Simulation summary

rev-vdW-DF2 run on adsorbed SiBr2Cl2 on the silicon-terminated (210) surface of HfSi (indexed with b < c < a) finished: change in zero-point energy upon adsorption = 0.01 eV, Bader charge on the adsorbate (net) = -0.17 e, adsorption-induced work function shift Δφ for a surface area of 1.07 nm² per adsorbate = -0.33 eV, highest unscaled harmonic adsorbate frequency ω_max = 573 1/cm
rev-vdW-DF2 run on SiHCl3 adsorbed on the Co/Si-terminated CoSi(100) surface (remark: a pose with a barely broken bond is lower; some starts fell apart, so it may be short-lived) finished: change in zero-point energy upon adsorption = -0.01 eV, Bader charge on the adsorbate (net) = -0.56 e, adsorption-induced work function shift Δφ for a surface area of 1.17 nm² per adsorbate = 0.49 eV, highest unscaled harmonic adsorbate frequency ω_max = 2175 1/cm